[r2SCAN meta-GGA] C dangling-bond center (C occupying an outermost-layer Si site, three back bonds to C) near the interface in model 4 of SiO2 on the (0001) and (000-1) faces of 4H-SiC, 0.9 Å into the 4H-SiC from interface 1, the Si face, (0001), of 4H-SiC against SiO2, total charge +1, reaction: C-H + H in a bond of the channel → bare C + H2 (remark: one path at one site in one model; the bonds that change differ from those named; the same calculation in HSE06 missed its lab check): energy of the transition state relative to the neutral dangling bond alone, H2 in the gas and a hole at the valence edge of 4H-SiC = 0.03 eV, energy of the final state relative to the neutral dangling bond alone, H2 in the gas and a hole at the valence edge of 4H-SiC = -0.97 eV